Calculated properties

When an O atom (bonded to 2 Ga and 1 Zn; 2.69 Å from the defect) at interstitial H (charge -1; as H on metal; nearest metals Ga at 1.5 Å, Ga at 2.5 Å, Ga at 2.8 Å, Ga at 3.0 Å and Ga at 3.1 Å) in amorphous oxide of Ga and Zn in the atomic ratio 2:1 is calculated with DFT-r2SCAN (remark: such values missed their lab check; a learned potential made the glass; usually not the lowest form at this charge), the ¹⁷O C_Q is 4.93 MHz and the EFG asymmetry parameter η is 0.60.
When gaseous Ge(hmds)(OH) (name: (bis(trimethylsilyl)amido)(hydroxo)germanium) is calculated with binary-encounter-Bethe (BEB) theory on Hartree-Fock orbitals with an ωB97M-V threshold (remark: this method missed its lab check), the peak electron-impact TICS is 30.1 Å².
When cadmium interstitial migration in MoN (molybdenum mononitride) (Pnma, #62) (a > c > b) is calculated with DFT-r2SCAN (remark: not checked against measurements; the perfect host can distort, which makes this less sure), the migration barrier E_m (∥ [010]) is 2.75 eV, the in-plane migration barrier, (001) plane is 3.00 eV, the migration barrier in all three dimensions is 3.19 eV, the solution energy at the highest saddle point, relative to bulk Cd is 13.55 eV, the ΔE (true interstitial − most stable form, on a host atom's site) is 2.43 eV and the diffusion barrier between interstitial sites, excluding paths that rest on a host atom's site is 0.80 eV.
When WC (tungsten monocarbide) (P6̄m2, #187) (structure type WC, [21̄1̄0] tensile test at a constant 4 GPa confining pressure, otherwise relaxed, stress and strain zeroed after hydrostatic loading) is calculated with DFT-r2SCAN, the smallest tungsten–carbon separation at maximum stress between atoms that were neighbours at zero strain is 2.13 Å and the longest W-C distance at maximum stress among pairs that are neighbours in the undeformed lattice is 2.37 Å.